DFT results

Cd2Hg2STe3 (space group P3m1), +1% biaxial strain in the (0001) plane; rev-vdW-DF2; atomic volume 34.3 Å³/atom
Co₅W (space group Cmmm, no. 65), -1.2% biaxial strain in the (001) plane; GGA-PBEsol; atomic volume 10.8 Å³/atom